DFT results

According to transition-state theory on optB88-vdW//r2SCAN+rVV10, the reaction [C5H12O2Si]H* + RuO4 → [C5H12O2Si]ORuO2(OH)* at a full inhibitor layer of trimethoxy(propyl)silane (bound by Si(nPr)(OMe)3 + H* → SiC5H13O2* + CH4O; 2.8 per nm²), less one molecule per cell, on amorphous SiO2 with 4.1×10¹⁴ OH/cm² (cell footprint 1.45 nm², gas pressure set to 10 Pa) (remark: not checked against measurements; one patch of a glass that a learned potential made; the slab has a lower form; with estimated vibrations) has a lg(r_net / s⁻¹) per site, competing pathways excluded, T = 150 °C of -2.2, a lg(r_net / s⁻¹) per site, competing pathways excluded, T = 250 °C of -1.8 and a lg(r_net / s⁻¹) per site, competing pathways excluded, T = 350 °C of -1.6.